ordered Mn$_2$Ga$_{0.5}$Al$_{2.5}$ (C2/m) | DFT-PBEsol | lowest zone-center optical phonon frequency (negative if imaginary): 109.0 1/cm